MoF on Si-terminated Mo3Si(110) with 5.9 F atoms per nm² preadsorbed, periodic surface cell of 1.35 square nanometres by rev-vdW-DF2 (remark: this method missed its lab check on clean surfaces; the layer rearranges into a higher form than its reference, and a lower one may exist) => formation energy (against Mo(s), HF(g) and H2(g)) 0.30 eV, change in adsorption energy from the clean surface (positive if weaker) 0.77 eV
CH3OH* → CH3* + OH* on Ru(0001) precovered with 11.8 F atoms/nm², periodic surface cell of 1.02 square nanometres by RPBE//rev-vdW-DF2 (remark: not checked against measurements) => reaction energy (each species adsorbed separately) 1.56 eV
In-Ga-Zn oxide (amorphous, 10:1:1 metal atomic ratio), In atom (with a share of the trapped electrons; neighbours O at 2.17, 2.21, 2.34, 2.51 and 2.58 Å; nearest metal In at 3.06 Å; 2.91 Å from the defect) at interstitial H (charge -1; as a hydroxyl; nearest metals In at 2.3 Å, Zn at 2.4 Å, In at 2.5 Å, In at 2.7 Å and In at 2.9 Å) by DFT-r2SCAN (remark: not checked against measurements; a learned potential made the glass; it may ionize in a larger cell; metals trap two of the electrons, and in HSE06 such forms are almost never as stable as charge +1; includes a lasting rearrangement of the glass; without the cell's charged background, about 0.2 eV higher per unit of positive charge; with the core hole its sign may differ) => initial-state In 1s binding-energy shift (relative to its element's mean in the defect-free film) 0.35 eV, initial-state In 1s binding-energy shift (relative to the same atom without the defect) 0.17 eV
an O vacancy near the interface of SiO2 on the polar faces of 4H-SiC, 3.5 Å into the amorphous SiO2 from interface 1, the Si face, (0001), of 4H-SiC against SiO2, total charge 0, reaction: Si-Si + a free H atom → Si• + H-Si, or a bridge of H by DFT-HSE06 (remark: one path at one site in one model; the start is hardly a minimum; the reactants have a lower arrangement; not checked against measurements) => forward barrier 0.02 eV
H2* + F* → HF* + H* on an Al/Ru-terminated RuAl(110) slab by harmonic transition-state theory on optB88-vdW//rev-vdW-DF2 (remark: the same calculation in rev-vdW-DF2 missed its lab check on barriers; DFT didn't follow the whole path; the saddle is mainly another motion than the bond's breaking) => log10 of the forward rate constant in s⁻¹ (200 °C, per site at unit coverages) 1.2, log10 of the forward rate constant in s⁻¹ (300 °C, per site at unit coverages) 3.3, log10 of the forward rate constant in s⁻¹ (400 °C, per site at unit coverages) 4.7, log10 of the backward rate constant in s⁻¹ (300 °C, per site at unit coverages) 10.1
the first transition state in the aqueous cleavage of the In-As bond of In(OH)2(H2O)-AsH2 (a cluster model of InAs) by acetic acid, 3 further explicit waters, etchant at 1 mol/L, a path on which the metal first binds the new group; at this point: In-O forms by ωB97M-V/SMD//B3LYP-D4 => intrinsic atomic orbital charge on the leaving As -0.16 e, In-O Wiberg bond order (forming bond) 0.12
Ce-doped polar orthorhombic Hf0.5Zr0.5O2 (Pca2₁) with Ce on 12.5% of cation sites, biaxially strained (+2%) (111) film, single Hf14Zr14Ce4O64 SQS, coherent polarization reversal by exchange of the polar and nonpolar spacer layers by DFT-r2SCAN (remark: not checked against measurements) => energy of the reversed state relative to the start, with the dopants left in place 5.7 meV per formula unit, spontaneous polarization (half the charge switched along c) 41.0 μC/cm²
InGaZnO4 in a low-density amorphous state at 5.24 g/cm³, H atom (neighbours Ga at 1.53 Å (which has 3 O); nearest O at 2.36 and 2.53 Å) at an O vacancy with one H 3.9 Å away (charge -1; as H on metal; the missing O was bonded to 2 In and 1 Ga; the metals nearest to the vacant site are In at 1.6 Å, In at 2.0 Å, In at 2.9 Å, In at 3.5 Å and Ga at 3.5 Å) by HSE06 on r2SCAN geometries (remark: such values missed their lab check, which had only other elements; a learned potential made the glass; metals trap two of the electrons, and in HSE06 such forms are almost never as stable as charge +1) => quadrupole coupling C_Q of ²H 0.087 MHz, field-gradient asymmetry η 0.09
(100) surface of AgCl, reaction Ag(Me2amd)* → Ag vacancy + Ag(Me2amd)(g) (Me2amd = N,N'-dimethylacetamidinate) at a top Ag atom (originally bonded to 4 Cl), in-plane supercell area: 1.81 nm2 by rev-vdW-DF2//r2SCAN+rVV10 (remark: not checked against measurements; the whole slab distorted, so it may not be the real surface) => desorption energy of the etch product 3.06 eV
an O vacancy near the interface of amorphous SiO2 on monolayer MoS2, 5.5 Å into the amorphous SiO2 from interface 2, at a site bonded to 2 Si by HSE06+D3(BJ) (remark: one site in one model) => net spin moment (charge state 0) 0.00 μB, shortest distance across the vacancy, Si-Si (charge state 0) 2.34 Å
In-Ga-Zn oxide (amorphous, 1:2:1 metal atomic ratio), Ga atom (bonded to 4 O; 3.70 Å from the defect) at an O vacancy (charge 0; the missing O was bonded to 1 In and 3 Ga; nearest metals Ga at 1.4 Å, In at 2.0 Å, Ga at 2.3 Å, Ga at 2.6 Å and Ga at 3.5 Å) by DFT-r2SCAN (remark: not checked against measurements; a learned potential made the glass; with the core hole its sign may differ) => initial-state Ga 1s binding-energy shift (relative to its element's mean in the defect-free film) -0.05 eV, initial-state Ga 1s binding-energy shift (relative to the same atom without the defect) -0.10 eV
the reaction MoF5* + Si* → MoF4* + SiF* on Mo/Si-terminated tetragonal MoSi2(110) by optB88-vdW//rev-vdW-DF2 (remark: the same calculation in rev-vdW-DF2 missed its lab check; a much lower path may exist) => activation barrier from the separately adsorbed reactants 1.14 eV
4H-SiC in P63mc, P on C's site next to interstitial C, on the hexagonal site of C, net spin 0 μB at charge +3 and 1 μB at charge +2, in a metastable form at charge +2 by DD-r2SCAN (remark: it has rearranged away from the named sites; the pair isn't bound at some charges) => transition level above valence band (+3/+2) 1.79 eV, transition level below conduction band (+3/+2) 1.72 eV
zinc-blende SiGe in F-43m, Ag on Si's site, an ordered alloy, charge -2, spin 1/2, about C1 symmetry by PBEsol on HSE06 geometries => net spin on all the Ag atoms 0.13 electrons, net spin on all the Ge atoms 0.54 electrons, net spin on all the Si atoms 0.33 electrons
reaction Al(CH3CH(CH2)CH3)(hfac)* → Al(CH3CH(CH2)CH3)* + hfac* on Al/Cu-terminated η2-CuAl(001) (axes b < c < a), hfac: hexafluoroacetylacetonate by RPBE//rev-vdW-DF2 (remark: a lower path, on which other bonds change too, may exist; further bonds break past the saddle) => activation barrier from the adsorbed reactant 1.63 eV
O vacancy near an interface of the ZrO2/SiO2/Si(001) stack, 2.7 Å into the amorphous SiO2 from interface 3, the second interface of SiO2 with ZrO2, at a site bonded to 1 Si + 1 Zr, Fermi level at the VBM of Si, against O2 molecules by DFT-r2SCAN (remark: one site in one model; includes a wider rearrangement of the stack; not checked against measurements) => formation energy (charge +2) 6.12 eV
diamond(100)-(2×1), with one H on each dimer atom, after replacing 4.0 H per nm² by Cl, reaction H(surface) + 1/2 Cl2(g) → Cl(surface) + 1/2 H2(g), in-plane supercell area: 1.01 nm2 by r2SCAN+rVV10 (remark: this method missed its lab check on metals) => mean reaction energy (from zero up to this coverage) -0.35 eV
a 6-atom Re cluster on Cu(111), unreacted with the surface by DFT-PBEsol (remark: the same calculation in r2SCAN+rVV10 missed its lab check; a larger cell may hold a lower, longer shape) => energy of the heaped or upright form less the flat-lying form 0.00 eV
the reaction Al(CH3)2Cl* → Al(CH3)2* + Cl* on Al/Rh-terminated RhAl(110) precovered with 15.8 Rh per nm², 1.01 nm² cell by harmonic transition-state theory on rev-vdW-DF2 (remark: this method missed its lab check on clean surfaces' barriers; an adsorbed state may be short-lived; it may split as it lands; may be too fast, as any rise to the separated fragments isn't counted) => log10 of the forward rate constant in s⁻¹ (200 °C) 9.9, log10 of the forward rate constant in s⁻¹ (300 °C) 10.3, log10 of the forward rate constant in s⁻¹ (400 °C) 10.6
amorphous Na2Si2O5, one H2 molecule by rev-vdW-DF2 on r2SCAN+rVV10 geometries (remark: not checked against measurements; a learned potential made the glass; in some cells the top is approximate, as no saddle converged, or one of the path's saddles is unconfirmed, so the barrier may be too low, or a lower path may be missing) => barrier to permeation (highest point of the easiest path through the glass, relative to the free gas, median over 5 cells) 0.72 eV, barrier to diffusion (highest point of the easiest path through the glass, relative to the lowest site, median over 5 cells) 0.76 eV
one Cs atom on free-standing monolayer h-BN with a 21.8° tilt boundary of pentagons and heptagons, with N-N bonds by RPBE on r2SCAN+rVV10 geometries (remark: the same calculation in r2SCAN+rVV10 missed its lab check) => binding energy (at its deepest site, against the free atom, positive if bound) 0.19 eV, energy relative to the free atom (at the transition state for passing through) 8.83 eV, energy relative to an adatom on the pristine sheet (at its deepest site) -0.29 eV, energy relative to an adatom on the pristine sheet (at the transition state for passing through) 8.73 eV
IrO2 in P42/mnm, Fe on O's site by RPBE on r2SCAN geometries (remark: not checked against measurements) => solution energy (against bulk Fe and O2) 3.87 eV
(110) slab in vacuum with 4 cation layers cleaved from bulk α-PbO2-type TiO2 (space group Pbcn), H2O adsorbed on both surfaces at 2 per 35 Å² each, indexed to lattice parameters 4.5, 5.5 and 4.9 Å by r2SCAN on r2SCAN+rVV10 geometries (remark: not checked against measurements; these methods wrongly put other TiO2 phases below rutile) => energy relative to the bulk rutile (P42/mnm) phase and free H2O at 0 K -59.1 meV per cation, energy of the crystal that it was cut from relative to the bulk rutile (P42/mnm) phase -19.5 meV per cation
monoclinic ZrO2 in #14, calcium substitutional on zirconium adjacent to the oxygen vacancy, ground-state configuration in each charge state by DD-r2SCAN (remark: the supercell may bias an open shell's anisotropy; not checked against measurements) => lowest principal value of the elastic dipole (positive if it expands the crystal) (charge -1, Fermi level at the valence band top) 4.0 eV, middle principal value of the elastic dipole (positive if it expands the crystal) (charge -1, Fermi level at the valence band top) 5.7 eV, highest principal value of the elastic dipole (positive if it expands the crystal) (charge -1, Fermi level at the valence band top) 11.4 eV
gaseous Zr(OMe)4(OMe2), name: (dimethyl ether)tetramethoxozirconium by binary-encounter-Bethe (BEB) theory on G0W0 levels//ωB97X-D3(BJ) (remark: not checked against measurements) => peak total electron-impact ionization cross section 33.2 Å², electron energy at the peak of the ionization cross section 80 eV
the reaction Ir(CH2CHCH2)3* → Ir(CH2CHCH2)2(CH2CHCH)* + H* on Ir(111) precovered with 1.9 CH2CHCH2 per nm², 1.61 nm² cell by optB88-vdW//rev-vdW-DF2 (remark: the same calculation in rev-vdW-DF2 missed its lab check on clean surfaces' barriers) => activation barrier from the adsorbed reactant 0.78 eV
bare SrO-terminated tetragonal SrTiO3(001) after adsorption of 14.9 HF per nm², in-plane supercell area: 1.21 nm2 by r2SCAN+rVV10 (remark: a rebuilt layer, which a real surface needn't reach) => mean Bader charge (added F bonded to 2 Sr and 1 Ti, with at least one of those over 0.6 Å above it) -0.81 e, mean F-Ti bond length (added F bonded to 2 Sr and 1 Ti, with at least one of those over 0.6 Å above it) 2.003 Å, mean F-Sr bond length (added F bonded to 2 Sr and 1 Ti, with at least one of those over 0.6 Å above it) 2.598 Å
Ga_i in amorphous WSi2, relaxed from the largest voids, site-averaged by DFT-r2SCAN (remark: not checked against measurements; a learned potential made the glass) => solution energy (against bulk Ga) 0.59 eV
dissociation of adsorbed CH3OH into adsorbed CH2OH and H on N(CH3)2-precovered Mo(110) (4.5 N(CH3)2 per nm²), periodic surface cell of 1.12 square nanometres by r2SCAN+rVV10//rev-vdW-DF2 (remark: not checked against measurements; the layer rearranges into a higher form than its reference, and a lower one may exist) => reaction energy (each species adsorbed separately) -0.60 eV
bare Pd(111) surface, Al atom (in C2H6Al; bonded to 2 C, and to 3 Pd of the surface) of the adsorbed product of the step AlMe3 → AlMe2* + Me*, areal coverage of 0.95 per square nanometer by r2SCAN on r2SCAN+rVV10 geometries (remark: the product may have lower forms) => Bader charge of Al (ground state) 2.11 e, Bader charge of Al (with the core hole, counting its charge) 1.50 e, adsorbate's gain of Bader electrons with the core hole (which overstates the charge transfer) 1.42
Ru substituting for one Al atom at a depth of 2.9 Å in Al-terminated NiAl(100) by r2SCAN+rVV10 on rescaled rev-vdW-DF2 geometries (remark: the same calculation in rev-vdW-DF2 missed its lab check on pure metals; the clean slab may be magnetic) => substitution energy (Ru taken from solid Ru, Al returned to solid Al) 1.61 eV
zinc-blende GaP, platinum substitutional on gallium, charge state +1, S = 1, approximately Cs symmetry by DFT-HSE06 (remark: the ground state is unsure) => net spin on all the Ga atoms 0.26 electrons, net spin on all the P atoms 1.15 electrons, net spin on all the Pt atoms 0.60 electrons